Computed values

Formula  Space group  Case  Functional  Result  observed
WMoN$_2$  Pmc2$_1$  -2.4% biaxial strain in the (010) plane  GGA-PBEsol  density of states within about 0.2 eV of the Fermi level 0.420 states/eV per atom; mean in-plane stress, positive in tension -18.55 GPa  -
TaZrN2  P4/mmm  -  TPSS  density of states within about 0.2 eV of the Fermi level 0.398 states/eV per atom  -
PbSiCSn  P3m1  -  LAK  density of states within about 0.2 eV of the Fermi level 0.310 states/eV per atom  -
FeNi  P4/mmm  on the lattice of FePt  GGA-PBE  density of states within about 0.2 eV of the Fermi level 0.855 states/eV per atom; mean Fermi velocity 3.805 10⁵ m/s; spin polarisation near the Fermi level -57.19 %; largest spin moment on one atom 2.899 μB  unstrained Fe0.5Ni0.5 (alloy, Fm-3m): ordered moment = 2.6 μB (for Fe, neutron diffraction and magnetometry)